First-principles data

Formula; Case; Functional; Remark; Result
TiSi2(001) (Strukturbericht C54, clean surface); "surface Ti atom (bonded to 7 Si, and to N of the adsorbate; 0.2 Å above the adsorbate-free surface's top heavy atom) beside reacted HfCp(NMe2)3 (split into C6H18HfN3 (on Si and Ti) and C5H5 (on Ti)), adsorption density 0.64 nm⁻²"; r2SCAN ΔSCF on r2SCAN+rVV10 geometries; "its lab check passed, but had no case like this; the thin slab distorts; the surface is metastable, as it has a lower form; other products may be lower"; "XPS chemical shift of Ti 2p3/2 from the substrate component 0.71 eV; initial-state contribution to the Ti 2p3/2 core-level shift relative to the substrate peak 1.03 eV; Ti 2p3/2 core-level shift from the substrate line (final-state part only) -0.32 eV"
hydroxylated (111)-oriented slab of bixbyite In2O3 with 3.4 bridged OH groups per nm²; "N atom (in C12H33HfN4; bonded to H, 2 C and Hf; donating an H bond to O) of reacted Hf(NEtMe)4 (turned into C12H33HfN4 (with H from the slab, on O)), adsorption density 0.56 nm⁻²"; HSE06 ΔSCF on r2SCAN+rVV10 geometries; "its lab check passed, but had no case like this; other products may be lower"; N 1s BE (vs. E_vac of the adsorbate-free surface, one-point calibration to experiment) 404.15 eV